First-principles data

Calculations on the (101) surface of SrCu4Sn2 [I4/mcm] (ending in Cu over Sn) with r2SCAN yield a surface energy of 0.97 J/m².
With r2SCAN+rVV10, we obtain for a (10-11) slab of beta-KBiSe2 (top layer a half layer of K, then Se) a surface energy of 0.48 J/m².
With r2SCAN+rVV10, we obtain for a (100) slab of BaSb2 [P2_1/m] (top layer Ba, then Sb) a surface energy of 0.64 J/m².
Calculations on a (110) slab of Rb2CuBr2Cl2 [Cmce] (top layer Cl, then Br) with r2SCAN+rVV10 yield a surface energy of 0.28 J/m².
With r2SCAN, we obtain for a (001) slab of Al2Si2O7 [C2/c] (top layer Al, then 2 O) a surface energy of 1.61 J/m².
With r2SCAN, we obtain for a (100) slab of TiIrSi [Pnma] (top layer Ti, then Ir) a surface energy of 2.48 J/m².
With r2SCAN, we obtain for a (001) slab of BaMn2As2 (barium manganese arsenide) [I4/mmm] (top layer a half layer of Ba, then As) (remark: The ionisation energy lies outside the usual range, so it may be wrong) a surface energy of 0.63 J/m².
Calculations on a (112) slab of YAu2GaAl [P4/nmm] (top layer AuGa, then Y2Au2Al2) with r2SCAN yield a surface energy of 1.13 J/m².
With r2SCAN, we obtain for a (10-11) slab of Mo6Co7 [R-3m] (top layer Mo, then Co) a surface energy of 3.01 J/m².
Calculations on a (100) slab of minyulite (KAl2(PO4)2(OH)·4H2O) (top layer H, then O) with r2SCAN+rVV10 yield a surface energy of 0.71 J/m².
With r2SCAN, we obtain for the (111) surface of VWMo2 [Fm-3m] (ending in half a plane of V over Mo) a surface energy of 3.44 J/m².
With r2SCAN, we obtain for a (010) slab of La2Al2Ge [Cmcm] (top layer La, then Ge) a surface energy of 0.58 J/m².
Calculations on a (100) slab of InAlN2 [Pna2_1] (top layer InN, then Al) with r2SCAN yield a surface energy of 1.85 J/m².
Calculations on a (100) slab of RbVO2(SeO4)·3H2O [P2_1] (top layer O (out of OSe), then H (out of OH), O (out of OH), O, Se (out of OSe) and H) with r2SCAN yield a surface energy of 0.30 J/m².
With r2SCAN, we obtain for the (100) surface of HfNbCoSi2 [C2/m] (ending in Hf over Si) a surface energy of 2.52 J/m².
With r2SCAN, we obtain for a (111) slab of cubic Laves phase EuPt2 (top layer a half layer of Pt, then Eu) a surface energy of 1.39 J/m².
With r2SCAN, we obtain for a (10-10) slab of Pr3NbO4Cl6 [P6_3/m] (top layer Cl, then Cl) a surface energy of 0.31 J/m².
Calculations on a (102) slab of MgZn2BeO4 [I-42m] (top layer O, then MgZn2BeO2) with r2SCAN yield a surface energy of 1.27 J/m².
With r2SCAN, we obtain for a (10-10) slab of langasite-type Ba3Zn3(TeO6)(PO4)2 (top layer O, then Ba) a surface energy of 0.64 J/m².
With r2SCAN, we obtain for a (201) slab of Zr4C3O [Cmmm] (top layer Zr4C3O, then Zr4C3O) a surface energy of 1.62 J/m².
Calculations on a (001) slab of Zr2NbPd [P4/mmm] (top layer a half layer of Pd, then Zr) with r2SCAN yield a surface energy of 1.64 J/m².
Calculations on a (001) slab of La2Sc2Sn2O [I4/mmm] (top layer La, then Sn) with r2SCAN yield a surface energy of 0.68 J/m².
With r2SCAN, we obtain for a (110) slab of RhZn13 [C2/m] (top layer 2 Zn, then Zn) a surface energy of 1.06 J/m².
Calculations on a (10-10) slab of NiNb4S8 [P6_3/mmc] (top layer 2 Nb, then 4 S) with r2SCAN yield a surface energy of 1.21 J/m².
With r2SCAN, we obtain for the (11-1) surface of Sn2Nb2O7 [C2/m] (ending in 2 O over SnNb) a surface energy of 0.31 J/m².
Calculations on the (10-10) surface of BiAlIrO6 [P-31c] (ending in Al (out of AlIr) over half a plane of O, half a plane of O, Ir (out of AlIr) and Bi2O4) with r2SCAN yield a surface energy of 1.00 J/m².
Calculations on a (01-1) slab of Sn2H3CPO3Cl2 [P-1] (top layer H (out of SnH), then HC (out of HCOCl), Sn, H, O, a half layer of P2O2, OCl (out of HCOCl), Cl, Sn (out of SnH) and SnH) with r2SCAN+rVV10 yield a surface energy of 0.20 J/m².
Calculations on the (010) surface of Ag2SiS3 [P21/c] (ending in Ag over S, half a plane of S, S, Si and Ag) with r2SCAN yield a surface energy of 0.39 J/m².
With r2SCAN, we obtain for a (100) slab of TiRhIrZn [F-43m] (top layer a half layer of RhIr, then TiZn) a surface energy of 2.72 J/m².
Calculations on a (100) slab of CaIrO4 [P2_1] (top layer O, then O and CaIr) with r2SCAN yield a surface energy of 1.20 J/m².
With r2SCAN, we obtain for a (100) slab of Ba2SeO5 [I4mm] (top layer 2 O, then Ba2SeO) a surface energy of 0.59 J/m².
Calculations on a (0001) slab of CeB2C [R-3m] (top layer a half layer of Ce, then Ce and B6C3) with r2SCAN yield a surface energy of 1.68 J/m².